Simulation summary

[PBEsol+DMFT] Pt6CrV (space group No. 123): largest local d moment surviving at long times in the paramagnet = 3.907 Bohr magnetons, largest instantaneous d-shell moment m_inst = 4.065 Bohr magnetons
[PBEsol+DMFT] CdMn3Ge2 (space group No. 191): largest local d moment surviving at long times in the paramagnet = 2.428 Bohr magnetons, largest instantaneous d-shell moment m_inst = 2.861 Bohr magnetons
[PBEsol+DMFT] NiTiO3 (space group R32), R32 order with 88% unlike pairs (remark: not the ground state): largest local d moment surviving at long times in the paramagnet = 1.851 Bohr magnetons, largest instantaneous d-shell moment m_inst = 1.896 Bohr magnetons
[PBEsol+DMFT] hcp Ru (space group P63/mmc), -0.75% uniaxial strain along [11-20]: largest local d moment surviving at long times in the paramagnet = 0.100 Bohr magnetons, largest instantaneous d-shell moment m_inst = 1.584 Bohr magnetons, quasiparticle mass renormalisation = 1.184
[PBEsol+DMFT] V2CO (space group No. 194), strained +3.6% in shear between [0001] and [1-100]: largest local d moment surviving at long times in the paramagnet = 0.200 Bohr magnetons, largest instantaneous d-shell moment m_inst = 1.766 Bohr magnetons, quasiparticle mass renormalisation = 1.335
[PBEsol+DMFT] C14 Cr2Ti: largest local d moment surviving at long times in the paramagnet = 0.158 Bohr magnetons, largest instantaneous d-shell moment m_inst = 1.998 Bohr magnetons, quasiparticle mass renormalisation = 1.252
[PBEsol+DMFT] Tl2NiSnTe4 (space group I-42m): largest local d moment surviving at long times in the paramagnet = 0.718 Bohr magnetons, largest instantaneous d-shell moment m_inst = 1.058 Bohr magnetons, quasiparticle mass renormalisation = 1.566
[PBEsol+DMFT] Ti2CoPt2Si4 (space group P-3m1): largest local d moment surviving at long times in the paramagnet = 0.175 Bohr magnetons, largest instantaneous d-shell moment m_inst = 1.599 Bohr magnetons, quasiparticle mass renormalisation = 1.136
[PBEsol+DMFT] GaCo6Fe5 (space group No. 65), strained +0.75% in shear between [001] and [010]: largest local d moment surviving at long times in the paramagnet = 2.435 Bohr magnetons, largest instantaneous d-shell moment m_inst = 2.688 Bohr magnetons
[PBEsol+DMFT] ZnAuRhTa (space group No. 119): largest local d moment surviving at long times in the paramagnet = 0.089 Bohr magnetons, largest instantaneous d-shell moment m_inst = 1.187 Bohr magnetons, quasiparticle mass renormalisation = 1.037
[PBEsol+DMFT] MoHfS2Te2 (space group No. 156): largest local d moment surviving at long times in the paramagnet = 0.043 Bohr magnetons, largest instantaneous d-shell moment m_inst = 1.795 Bohr magnetons, quasiparticle mass renormalisation = 1.012
[PBEsol+DMFT] AgNiI4 (space group C2), +3% shear strain between [010] and [100]: largest local d moment surviving at long times in the paramagnet = 0.458 Bohr magnetons, largest instantaneous d-shell moment m_inst = 1.052 Bohr magnetons, quasiparticle mass renormalisation = 1.400
[PBEsol+DMFT] Ga2ZnV (space group No. 119), uniaxial strain ε = +1.2% along [001]: largest local d moment surviving at long times in the paramagnet = 0.474 Bohr magnetons, largest instantaneous d-shell moment m_inst = 1.998 Bohr magnetons, quasiparticle mass renormalisation = 1.454
[PBEsol+DMFT] Na2MnSiSe4 (space group P-4), -0.5% biaxial strain in the (100) plane: largest local d moment surviving at long times in the paramagnet = 4.753 Bohr magnetons, largest instantaneous d-shell moment m_inst = 4.779 Bohr magnetons
[PBEsol+DMFT] CoTa4Ti5 (space group No. 123): largest local d moment surviving at long times in the paramagnet = 0.257 Bohr magnetons, largest instantaneous d-shell moment m_inst = 1.635 Bohr magnetons, quasiparticle mass renormalisation = 1.160
[PBEsol+DMFT] Ta7Fe (space group I4/mmm): largest local d moment surviving at long times in the paramagnet = 0.275 Bohr magnetons, largest instantaneous d-shell moment m_inst = 1.838 Bohr magnetons, quasiparticle mass renormalisation = 1.081
[PBEsol+DMFT] Pb2Co4MnTi (space group No. 129): largest local d moment surviving at long times in the paramagnet = 3.636 Bohr magnetons, largest instantaneous d-shell moment m_inst = 3.769 Bohr magnetons
[PBEsol+DMFT] Rh2O3(II)-type iron(III) oxide (space group No. 60), (100)-plane biaxial strain: -2.25%: largest local d moment surviving at long times in the paramagnet = 4.709 Bohr magnetons, largest instantaneous d-shell moment m_inst = 4.735 Bohr magnetons
[PBEsol+DMFT] CaCo3CuB (space group P6/mmm), -0.75% biaxial strain in the (0001) plane: largest local d moment surviving at long times in the paramagnet = 0.501 Bohr magnetons, largest instantaneous d-shell moment m_inst = 1.457 Bohr magnetons, quasiparticle mass renormalisation = 1.924
[PBEsol+DMFT] Mo2Y5O12 (space group No. 12), uniaxial ε_[100] = +3%, ε_⊥ = 0: largest local d moment surviving at long times in the paramagnet = 0.345 Bohr magnetons, largest instantaneous d-shell moment m_inst = 1.573 Bohr magnetons
[PBEsol+DMFT] FeSi-type chromium monosilicide, (110)-plane biaxial strain: -1.5%: largest local d moment surviving at long times in the paramagnet = 0.543 Bohr magnetons, largest instantaneous d-shell moment m_inst = 1.998 Bohr magnetons, quasiparticle mass renormalisation = 1.518
[PBEsol+DMFT] NbNi2 (space group Fd-3m): largest local d moment surviving at long times in the paramagnet = 0.299 Bohr magnetons, largest instantaneous d-shell moment m_inst = 1.781 Bohr magnetons, quasiparticle mass renormalisation = 1.363
[PBEsol+DMFT] CuCo2Sc4 (space group No. 166): largest local d moment surviving at long times in the paramagnet = 0.052 Bohr magnetons, largest instantaneous d-shell moment m_inst = 1.393 Bohr magnetons, quasiparticle mass renormalisation = 1.064
[PBEsol+DMFT] Ni2MgTe3 (space group No. 182), (0001)-plane biaxial strain: -0.8%: largest local d moment surviving at long times in the paramagnet = 0.225 Bohr magnetons, largest instantaneous d-shell moment m_inst = 1.006 Bohr magnetons, quasiparticle mass renormalisation = 1.581
[PBEsol+DMFT] Fe2Pd7 (space group P-31m), on the lattice of Fe2Ni7: largest local d moment surviving at long times in the paramagnet = 2.256 Bohr magnetons, largest instantaneous d-shell moment m_inst = 2.584 Bohr magnetons
[PBEsol+DMFT] Fe8TiHf3 (space group No. 160), (10-10)-plane biaxial strain: +0.75%: largest local d moment surviving at long times in the paramagnet = 0.796 Bohr magnetons, largest instantaneous d-shell moment m_inst = 1.950 Bohr magnetons, quasiparticle mass renormalisation = 1.910
[PBEsol+DMFT] Zn2Cu4MnMg (space group No. 123), (100)-plane biaxial strain: +3%: largest local d moment surviving at long times in the paramagnet = 3.405 Bohr magnetons, largest instantaneous d-shell moment m_inst = 3.545 Bohr magnetons
[PBEsol+DMFT] Pt5Pd (space group P4/mmm): largest local d moment surviving at long times in the paramagnet = 0.078 Bohr magnetons, largest instantaneous d-shell moment m_inst = 0.752 Bohr magnetons, quasiparticle mass renormalisation = 1.016
[PBEsol+DMFT] NiCa2O3Br (space group No. 129): largest local d moment surviving at long times in the paramagnet = 0.882 Bohr magnetons, largest instantaneous d-shell moment m_inst = 1.400 Bohr magnetons, quasiparticle mass renormalisation = 2.845
[PBEsol+DMFT] Ni5Ir (space group No. 12), uniaxial strain ε = +1.6% along [001]: largest local d moment surviving at long times in the paramagnet = 0.267 Bohr magnetons, largest instantaneous d-shell moment m_inst = 1.058 Bohr magnetons, quasiparticle mass renormalisation = 1.692
[PBEsol+DMFT] MnCo2Pt8 (space group C2/m), on the lattice of MnCo2Ni8: largest local d moment surviving at long times in the paramagnet = 1.643 Bohr magnetons, largest instantaneous d-shell moment m_inst = 2.460 Bohr magnetons, quasiparticle mass renormalisation = 1.736
[PBEsol+DMFT] Pd12Mn3Mo (space group No. 123): largest local d moment surviving at long times in the paramagnet = 4.119 Bohr magnetons, largest instantaneous d-shell moment m_inst = 4.197 Bohr magnetons